With transition-state theory with Eckart tunneling on ωB97M-V//ωB97X-D3(BJ), we obtain for Sn(CH3)4 + BH3 → SnH(CH3)3 + BH2CH3 (gas-phase ligand exchange) (remark: not checked against measurements) a decadic logarithm of the fraction of reactive collisions in the infinite-pressure limit at 100 °C of -6.4, a decadic logarithm of the fraction of reactive collisions in the infinite-pressure limit at 200 °C of -5.8, a decadic logarithm of the fraction of reactive collisions in the infinite-pressure limit at 300 °C of -5.4 and a decadic logarithm of the fraction of reactive collisions in the infinite-pressure limit at 400 °C of -5.0. Calculations on Rh(CH2CHCH2)3 + Zn(C2H5)2 → Rh(CH2CHCH2)2(C2H5) + Zn(CH2CHCH2)(C2H5) (gas-phase ligand exchange) with transition-state theory with Eckart tunneling on ωB97M-V//ωB97X-D3(BJ) (remark: not checked against measurements; part of the path wasn't followed, so the barrier may be higher; a lower saddle may exist) yield a decadic logarithm of the fraction of reactive collisions in the infinite-pressure limit at 100 °C of -12.2, a decadic logarithm of the fraction of reactive collisions in the infinite-pressure limit at 200 °C of -11.2, a decadic logarithm of the fraction of reactive collisions in the infinite-pressure limit at 300 °C of -10.5 and a decadic logarithm of the fraction of reactive collisions in the infinite-pressure limit at 400 °C of -10.0. Calculations on the gas-phase reaction Ru(cyclo[CHCHCHCHN])(EtCp) + Si(NH2)4 → Ru(cyclo[CHCHCHCHN])(NHSi(NH2)3) + EtCpH (second reactant: a molecular model of an amino group; surface modeled: silicon nitride; EtCpH: 1-ethylcyclopentadiene) with transition-state theory with Eckart tunneling on ωB97M-V//ωB97X-D3(BJ) (remark: not checked against measurements; another of the model's groups binds in the highest saddle, which may lie too low) yield a decadic logarithm of the fraction of reactive collisions in the infinite-pressure limit at 100 °C of -33.6, a decadic logarithm of the fraction of reactive collisions in the infinite-pressure limit at 200 °C of -27.9, a decadic logarithm of the fraction of reactive collisions in the infinite-pressure limit at 300 °C of -24.2 and a decadic logarithm of the fraction of reactive collisions in the infinite-pressure limit at 400 °C of -21.6. With transition-state theory with Eckart tunneling on ωB97M-V//ωB97X-D3(BJ), we obtain for the gas-phase abstraction Ru(cod)(CO)3 + OH → Ru(cyclo[CH2CH2CHCHCH2CHCHCH])(CO)3 + H2O (cod: 1,5-cyclooctadiene) (remark: not checked against measurements; overstated, as the saddle lies below the reactants) a decadic logarithm of the fraction of reactive collisions in the infinite-pressure limit at 100 °C of -1.1, a decadic logarithm of the fraction of reactive collisions in the infinite-pressure limit at 200 °C of -1.7, a decadic logarithm of the fraction of reactive collisions in the infinite-pressure limit at 300 °C of -2.0 and a decadic logarithm of the fraction of reactive collisions in the infinite-pressure limit at 400 °C of -2.2. With transition-state theory with Eckart tunneling on ωB97M-V//ωB97X-D3(BJ), we obtain for the protonolysis reaction Ru(OH)2F3(g) + H2O(g) → Ru(OH)3F2(g) + HF(g) (remark: this method missed its lab check on rates) a decadic logarithm of the fraction of reactive collisions in the infinite-pressure limit at 100 °C of -5.4, a decadic logarithm of the fraction of reactive collisions in the infinite-pressure limit at 200 °C of -5.3, a decadic logarithm of the fraction of reactive collisions in the infinite-pressure limit at 300 °C of -5.1 and a decadic logarithm of the fraction of reactive collisions in the infinite-pressure limit at 400 °C of -5.0. With transition-state theory with Eckart tunneling on ωB97M-V//ωB97X-D3(BJ), we obtain for the formation of AlH(CH2)(CH3) and HF from AlH(CH3)2 and a free F atom via gas-phase abstraction (remark: in ωB97M-V at 300 °C it's limited by collisions, so only an upper bound; overstated, as the saddle lies below the reactants; the pair may be trapped as a complex) a decadic logarithm of the fraction of reactive collisions in the infinite-pressure limit at 100 °C of 0.0, a decadic logarithm of the fraction of reactive collisions in the infinite-pressure limit at 200 °C of 0.0, a decadic logarithm of the fraction of reactive collisions in the infinite-pressure limit at 300 °C of 0.0 and a decadic logarithm of the fraction of reactive collisions in the infinite-pressure limit at 400 °C of 0.0. With transition-state theory with Eckart tunneling on ωB97M-V//ωB97X-D3(BJ), we obtain for the gas-phase protolysis BCl2F + HF → BClF2 + HCl (remark: this method missed its lab check on rates) a decadic logarithm of the fraction of reactive collisions in the infinite-pressure limit at 100 °C of -10.9, a decadic logarithm of the fraction of reactive collisions in the infinite-pressure limit at 200 °C of -9.4, a decadic logarithm of the fraction of reactive collisions in the infinite-pressure limit at 300 °C of -8.5 and a decadic logarithm of the fraction of reactive collisions in the infinite-pressure limit at 400 °C of -7.7. With transition-state theory with Eckart tunneling on ωB97M-V//ωB97X-D3(BJ), we obtain for the gas-phase ligand exchange Ir(acac)(cod) + TiCl4 → Ir(cod)Cl + Ti(acac)Cl3 (acac: acetylacetonate, cod: 1,5-cyclooctadiene) (remark: not checked against measurements; overstated, as the saddle lies below the reactants) a decadic logarithm of the fraction of reactive collisions in the infinite-pressure limit at 100 °C of -6.1, a decadic logarithm of the fraction of reactive collisions in the infinite-pressure limit at 200 °C of -6.2, a decadic logarithm of the fraction of reactive collisions in the infinite-pressure limit at 300 °C of -6.2 and a decadic logarithm of the fraction of reactive collisions in the infinite-pressure limit at 400 °C of -6.2. Calculations on the gas-phase silylation Pt(CH3)2(1,5-C8H12) + SiHCl3 → Pt(SiCl3)(CH3)(1,5-C8H12) + CH4 (cod: 1,5-cyclooctadiene) with transition-state theory with Eckart tunneling on ωB97M-V//ωB97X-D3(BJ) (remark: not checked against measurements) yield a decadic logarithm of the fraction of reactive collisions in the infinite-pressure limit at 100 °C of -14.6, a decadic logarithm of the fraction of reactive collisions in the infinite-pressure limit at 200 °C of -12.9, a decadic logarithm of the fraction of reactive collisions in the infinite-pressure limit at 300 °C of -11.9 and a decadic logarithm of the fraction of reactive collisions in the infinite-pressure limit at 400 °C of -11.1. Calculations on the homogeneous gas reaction Pt(CH3)2(CO)2 + SiF2 → Pt(SiF2CH3)(CH3)(CO)2 (bond insertion) with transition-state theory with Eckart tunneling on ωB97M-V//ωB97X-D3(BJ) (remark: this method missed its lab check on rates; may be far slower at low pressure) yield a decadic logarithm of the fraction of reactive collisions in the infinite-pressure limit at 100 °C of -8.3, a decadic logarithm of the fraction of reactive collisions in the infinite-pressure limit at 200 °C of -7.8, a decadic logarithm of the fraction of reactive collisions in the infinite-pressure limit at 300 °C of -7.4 and a decadic logarithm of the fraction of reactive collisions in the infinite-pressure limit at 400 °C of -7.1. Calculations on the gas-phase addition Mo((CH3)3CN)2Cl2 + SiH2Cl2 → Mo(SiH2ClNC(CH3)3)((CH3)3CN)Cl3 with transition-state theory with Eckart tunneling on ωB97M-V//ωB97X-D3(BJ) (remark: not checked against measurements; part of the path wasn't followed, so the barrier may be higher; may be far slower at low pressure) yield a decadic logarithm of the fraction of reactive collisions in the infinite-pressure limit at 100 °C of -16.3, a decadic logarithm of the fraction of reactive collisions in the infinite-pressure limit at 200 °C of -14.4, a decadic logarithm of the fraction of reactive collisions in the infinite-pressure limit at 300 °C of -13.1 and a decadic logarithm of the fraction of reactive collisions in the infinite-pressure limit at 400 °C of -12.2. Calculations on the protonolysis reaction WHCl4(g) + H2(g) → WH2Cl3(g) + HCl(g) with transition-state theory with Eckart tunneling on ωB97M-V//ωB97X-D3(BJ) (ωB97X-V for some structures) (remark: this method missed its lab check on rates; strong spin-orbit coupling is left out) yield a decadic logarithm of the fraction of reactive collisions in the infinite-pressure limit at 100 °C of -16.1, a decadic logarithm of the fraction of reactive collisions in the infinite-pressure limit at 200 °C of -13.4, a decadic logarithm of the fraction of reactive collisions in the infinite-pressure limit at 300 °C of -11.6 and a decadic logarithm of the fraction of reactive collisions in the infinite-pressure limit at 400 °C of -10.4. With transition-state theory with Eckart tunneling on ωB97M-V//ωB97X-D3(BJ), we obtain for the gas-phase oxidative addition CuCp + HCl → CuHCpCl (remark: this method missed its lab check on rates; needs a change of spin, so may be far slower; may be far slower at low pressure; a path in another spin may be far faster) a log_10 P_rxn per collision (triplet PES, T = 100 °C, high-pressure limit) of -24.3, a log_10 P_rxn per collision (triplet PES, T = 200 °C, high-pressure limit) of -19.7, a log_10 P_rxn per collision (triplet PES, T = 300 °C, high-pressure limit) of -16.6 and a log_10 P_rxn per collision (triplet PES, T = 400 °C, high-pressure limit) of -14.5. With transition-state theory with Eckart tunneling on ωB97M-V//ωB97X-D3(BJ), we obtain for the protonolysis reaction MoCl4(g) + HBr(g) → MoBrCl3(g) + HCl(g) (remark: this method missed its lab check on rates) a decadic logarithm of the fraction of reactive collisions in the infinite-pressure limit at 100 °C of -11.1, a decadic logarithm of the fraction of reactive collisions in the infinite-pressure limit at 200 °C of -9.4, a decadic logarithm of the fraction of reactive collisions in the infinite-pressure limit at 300 °C of -8.2 and a decadic logarithm of the fraction of reactive collisions in the infinite-pressure limit at 400 °C of -7.4. With transition-state theory with Eckart tunneling on ωB97M-V//ωB97X-D3(BJ), we obtain for the gas-phase reaction of MoO2F2 with CH3CH(CH3)OH giving MoO2(CH3CH(CH3)O)F and HF (remark: this method missed its lab check on rates) a decadic logarithm of the fraction of reactive collisions in the infinite-pressure limit at 100 °C of -6.3, a decadic logarithm of the fraction of reactive collisions in the infinite-pressure limit at 200 °C of -6.3, a decadic logarithm of the fraction of reactive collisions in the infinite-pressure limit at 300 °C of -6.3 and a decadic logarithm of the fraction of reactive collisions in the infinite-pressure limit at 400 °C of -6.3. With transition-state theory with Eckart tunneling on ωB97M-V//ωB97X-D3(BJ), we obtain for the gas-phase abstraction Pt(CH3)3Cp + O → Pt(CH2)(CH3)2Cp + OH (remark: not checked against measurements) a decadic logarithm of the fraction of reactive collisions in the infinite-pressure limit at 100 °C of -3.3, a decadic logarithm of the fraction of reactive collisions in the infinite-pressure limit at 200 °C of -3.3, a decadic logarithm of the fraction of reactive collisions in the infinite-pressure limit at 300 °C of -3.2 and a decadic logarithm of the fraction of reactive collisions in the infinite-pressure limit at 400 °C of -3.2. Calculations on the gas-phase protolysis Sc(Me-amd)3 + N2H4 → Sc(Me-amd)2(NH2NH) + HMe-amd (HMe-amd: N,N'-dimethylacetamidine, Me-amd: N,N'-dimethylacetamidinate) with transition-state theory with Eckart tunneling on ωB97M-V//ωB97X-D3(BJ) (remark: this method missed its lab check on rates; overstated, as the saddle lies below the reactants) yield a decadic logarithm of the fraction of reactive collisions in the infinite-pressure limit at 100 °C of -5.5, a decadic logarithm of the fraction of reactive collisions in the infinite-pressure limit at 200 °C of -4.1, a decadic logarithm of the fraction of reactive collisions in the infinite-pressure limit at 300 °C of -4.2 and a decadic logarithm of the fraction of reactive collisions in the infinite-pressure limit at 400 °C of -4.4.